Calculated properties

[SCAN] In4Al2As5Sb (Cm): effective mass of electrons = 0.04 m_0
[DFT-r2SCAN] K4PCl (R-3m): min. optical phonon freq. at Γ (imag. as negative) = 58.77 cm⁻¹
[DFT-r2SCAN] ordered Ge0.75Si0.25O2 (C2/m), -1.6% axial strain in the [001] direction: orientationally averaged effective hole mass (harmonic average) = 1.309 m_0, elastic strain energy = 1.746 meV atom⁻¹, applied uniaxial stress (σ > 0 for tension) = -3.918 GPa
[PET-OMat-S+D3(BJ) (machine-learned potential)] InB5N3P3 (Amm2): volume = 13.3 Å^3/atom
[DFT-r2SCAN] AlF3 (Pm-3m) (remark: doubtful): orientationally averaged effective hole mass (harmonic average) = 2.229 m_0
[GFN1-xTB (tight binding)] ZrSi4C5 (P3m1): orientationally averaged effective hole mass (harmonic average) = 1.244 m_0
[DFT-PBEsol] thiospinel CuV2S4, 3 GPa (remark: doubtful: the run may have ended in a false, metastable or unconverged electronic or spin state): volume = 16.0 Å^3/atom
[rev-vdW-DF2] olivine LiFeAsO4: magnetic moment per atom = 0.57 μB/atom
[DFT-HSE06] PtS2, atomically thin sheet: E_vac − E_CBM = 4.33 eV
[HSE06@PBE] In5AlP6 (Pm): calculated band-gap energy = 1.44 eV
[WC] V4GaS8 (F-43m) (remark: doubtful: it includes the strain energy of another functional's geometry): ΔHf = -1.08 eV per atom
[DFT (LDA)] InSbSe3 (R3m), (0001) plane strained biaxially by -0.75%: elastic strain energy = 0.882 meV atom⁻¹, average of the two in-plane principal stresses (tension taken as positive) = -0.747 GPa
[DFT-PBEsol] InGa2N3 (P3m1), +1% biaxial strain in the (0001) plane: perpendicular strain ε⊥ along the (0001) normal = -0.553 %
[DFT (LDA)] ilmenite-type LiTaO3 (remark: without LO-TO splitting): maximum zone-center phonon frequency (no LO-TO splitting) = 798 cm⁻¹
[DFT-r2SCAN] TiWAl (P-6m2): density of states at the Fermi level = 0.397 states/eV per atom, avg. Fermi velocity vF = 5.321 10⁵ m/s
[AM05] PdPt5 (P-6m2): volume = 14.9 Å^3/atom